compound	case	theory	remark	C_Q (e²qQ/h) of ¹⁷O [MHz]
amorphous InGaZnO4	O atom (bonded to 1 In and 3 Zn; 3.10 Å from the defect) at an O vacancy (charge 0; the missing O was bonded to 1 Ga and 3 Zn; nearest metals Zn at 1.7 Å, Zn at 1.8 Å, Ga at 1.8 Å, Zn at 2.6 Å and In at 3.4 Å)	HSE06 on r²SCAN geometries	such values missed their lab check; a learned potential made the glass	-1.94